Simulation summary

## Cs2AgInCl6 double perovskite in Fm-3m, holes
r2SCAN+SOC results
Seebeck coefficient at 900 K and a carrier concentration of 1e+18 cm⁻³: 744 uV/K
Seebeck coefficient at 900 K and a carrier concentration of 1e+19 cm⁻³: 546 uV/K
Seebeck coefficient at 900 K and a carrier concentration of 1e+20 cm⁻³: 348 uV/K
Seebeck coefficient at 900 K and a carrier concentration of 1e+21 cm⁻³: 148 uV/K

## Ca₂ZrSnO₆ in R3, electrons
r2SCAN+SOC results
Seebeck coefficient at 900 K and a carrier concentration of 1e+18 cm⁻³: -708 uV/K
Seebeck coefficient at 900 K and a carrier concentration of 1e+19 cm⁻³: -510 uV/K
Seebeck coefficient at 900 K and a carrier concentration of 1e+20 cm⁻³: -314 uV/K
Seebeck coefficient at 900 K and a carrier concentration of 1e+21 cm⁻³: -137 uV/K

## vaterite-type YBO₃ in C2/c, holes
HSE06+SOC results
Seebeck coefficient at 900 K and a carrier concentration of 1e+18 cm⁻³: 825 uV/K
Seebeck coefficient at 900 K and a carrier concentration of 1e+19 cm⁻³: 626 uV/K
Seebeck coefficient at 900 K and a carrier concentration of 1e+20 cm⁻³: 428 uV/K
Seebeck coefficient at 900 K and a carrier concentration of 1e+21 cm⁻³: 229 uV/K

## Tc₂P₃ in C2/m, holes
HSE06+SOC results
Seebeck coefficient at 900 K and a carrier concentration of 1e+18 cm⁻³: 5 uV/K
Seebeck coefficient at 900 K and a carrier concentration of 1e+19 cm⁻³: 5 uV/K
Seebeck coefficient at 900 K and a carrier concentration of 1e+20 cm⁻³: 5 uV/K
Seebeck coefficient at 900 K and a carrier concentration of 1e+21 cm⁻³: 6 uV/K

## Ba5SeS4 in Immm, electrons
r2SCAN+SOC results
Seebeck coefficient at 900 K and a carrier concentration of 1e+18 cm⁻³: -646 uV/K
Seebeck coefficient at 900 K and a carrier concentration of 1e+19 cm⁻³: -448 uV/K
Seebeck coefficient at 900 K and a carrier concentration of 1e+20 cm⁻³: -254 uV/K
Seebeck coefficient at 900 K and a carrier concentration of 1e+21 cm⁻³: -93 uV/K

## Hg₂SnSiP₄ in I4̄, holes
HSE06+SOC results
Seebeck coefficient at 900 K and a carrier concentration of 1e+18 cm⁻³: 700 uV/K
Seebeck coefficient at 900 K and a carrier concentration of 1e+19 cm⁻³: 505 uV/K
Seebeck coefficient at 900 K and a carrier concentration of 1e+20 cm⁻³: 311 uV/K
Seebeck coefficient at 900 K and a carrier concentration of 1e+21 cm⁻³: 139 uV/K

## tetragonal Rb₂KScF₆, electrons
r2SCAN+SOC results
Seebeck coefficient at 900 K and a carrier concentration of 1e+18 cm⁻³: -610 uV/K
Seebeck coefficient at 900 K and a carrier concentration of 1e+19 cm⁻³: -414 uV/K
Seebeck coefficient at 900 K and a carrier concentration of 1e+20 cm⁻³: -229 uV/K
Seebeck coefficient at 900 K and a carrier concentration of 1e+21 cm⁻³: -101 uV/K

## Zn₃Se₂S in Cc, holes
HSE06+SOC results
Seebeck coefficient at 900 K and a carrier concentration of 1e+18 cm⁻³: 685 uV/K
Seebeck coefficient at 900 K and a carrier concentration of 1e+19 cm⁻³: 488 uV/K
Seebeck coefficient at 900 K and a carrier concentration of 1e+20 cm⁻³: 295 uV/K
Seebeck coefficient at 900 K and a carrier concentration of 1e+21 cm⁻³: 132 uV/K

## LuBiO₂ in R3̄m, holes
HSE06+SOC results
Seebeck coefficient at 900 K and a carrier concentration of 1e+18 cm⁻³: -2 uV/K
Seebeck coefficient at 900 K and a carrier concentration of 1e+19 cm⁻³: -2 uV/K
Seebeck coefficient at 900 K and a carrier concentration of 1e+20 cm⁻³: -2 uV/K
Seebeck coefficient at 900 K and a carrier concentration of 1e+21 cm⁻³: -3 uV/K

## K3SiF7 in P4/mbm, electrons
r2SCAN+SOC results
Seebeck coefficient at 900 K and a carrier concentration of 1e+18 cm⁻³: -559 uV/K
Seebeck coefficient at 900 K and a carrier concentration of 1e+19 cm⁻³: -362 uV/K
Seebeck coefficient at 900 K and a carrier concentration of 1e+20 cm⁻³: -177 uV/K

## Zn₃Ta₂O₈ in C2/c, electrons
HSE06+SOC results
Seebeck coefficient at 900 K and a carrier concentration of 1e+18 cm⁻³: -694 uV/K
Seebeck coefficient at 900 K and a carrier concentration of 1e+19 cm⁻³: -496 uV/K
Seebeck coefficient at 900 K and a carrier concentration of 1e+20 cm⁻³: -305 uV/K
Seebeck coefficient at 900 K and a carrier concentration of 1e+21 cm⁻³: -142 uV/K

## In₅As₃S₃ in Pmm2, holes
HSE06+SOC results
Seebeck coefficient at 900 K and a carrier concentration of 1e+18 cm⁻³: 534 uV/K
Seebeck coefficient at 900 K and a carrier concentration of 1e+19 cm⁻³: 341 uV/K
Seebeck coefficient at 900 K and a carrier concentration of 1e+20 cm⁻³: 149 uV/K
Seebeck coefficient at 900 K and a carrier concentration of 1e+21 cm⁻³: 53 uV/K